We ran r²SCAN on the (110) surface of K2NaRhF6 [Fm-3m] (5.9 Å film) and found that its theoretical band gap E_g is 2.49 eV. We ran HSE06 on Ag3Te [P63/mmc, No. 194] and found that its theoretical band gap E_g is 0.00 eV.